Computed values

monoclinic KTlGe2H6 (Pm, monoclinic); r2SCAN+rVV10; ΔHf: 0.0 eV per atom
trigonal Ti2S3Se (P3m1, trigonal); r2SCAN+D3(BJ); ΔHf: -1.4 eV per atom
trigonal Pt4SSe6Te (P3m1, trigonal); BEEF-vdW (remark: doubtful: it includes the strain energy of another functional's geometry); ΔHf: -0.3 eV per atom
cubic W4NiGaS8 (F-43m, cubic); TM (remark: doubtful: it includes the strain energy of another functional's geometry); ΔHf: -0.6 eV per atom
Zr2MgN (Cmcm); DFT-r2SCAN; ΔHf: -1.0 eV per atom
hexagonal Ti5Ta (P-62m, hexagonal); r2SCAN+rVV10; ΔHf: 0.1 eV per atom
hexagonal ZrNi2Sb (P63/mmc, hexagonal); AM05; ΔHf: -0.6 eV per atom
hexagonal RbKNaBi (P63mc, hexagonal); PET-MAD-S 1.6 (machine-learned potential); ΔHf: -0.5 eV per atom
rhombohedral AgCu8In3 (R3m, rhombohedral); BEEF-vdW (remark: doubtful: it includes the strain energy of another functional's geometry); ΔHf: 0.0 eV per atom
hexagonal YGaSn (P6/mmm, hexagonal); DFT-PBEsol; ΔHf: -0.5 eV per atom
monoclinic Au5Sn (C2/m, monoclinic); OFR2 (remark: doubtful: it includes the strain energy of another functional's geometry); ΔHf: 0.0 eV per atom; vs measured: Au5Sn (ζ′, hcp, R32): formation enthalpy = -34.8 kJ/mol, or -0.0601 eV/atom
HgZn3STe3 (R3m); DFT (LDA) (remark: doubtful: it includes the strain energy of another functional's geometry); ΔHf: -0.3 eV per atom
monoclinic Ti2NbMoCo4Al4 (Cm, monoclinic); DFT-PBEsol; ΔHf: -0.3 eV per atom
trigonal La2CI2 (P-3m1, trigonal); HSE06+D3(BJ); ΔHf: -1.3 eV per atom
cubic Ge3P4 (P-43m, cubic); DFT (LDA); ΔHf: 0.0 eV per atom
cubic Ti3Ag (Pm-3m, cubic); DFT-r2SCAN; ΔHf: 0.1 eV per atom
monoclinic C10H10Cl4N2Zn (P21/c, monoclinic); r2SCAN+D3(BJ)-ATM; ΔHf: -0.4 eV per atom
cubic La2Si2O7 (Fd-3m, cubic); DFT-r2SCAN; ΔHf: -3.1 eV per atom
tetragonal Hf2ZrPbO8 (P-42m, tetragonal); TPSS; ΔHf: -2.9 eV per atom
tetragonal LaMnTiPb2 (I-4m2, tetragonal); MACE-MPA-0 (machine-learned potential) (remark: not the ground state); ΔHf: -0.1 eV per atom
monoclinic Sr2Mg2ZnHg3Si4 (Cm, monoclinic); WC; ΔHf: -0.3 eV per atom
NbSn2S6 (C2/m); r2SCAN+D3(BJ); ΔHf: -0.8 eV per atom
trigonal Ga5AlN2P4 (P3m1, trigonal); PET-MAD-S 1.6 (machine-learned potential); ΔHf: -0.4 eV per atom
tetragonal SrAuGa6 (P4/mmm, tetragonal); MACE-MPA-0 (machine-learned potential); ΔHf: -0.4 eV per atom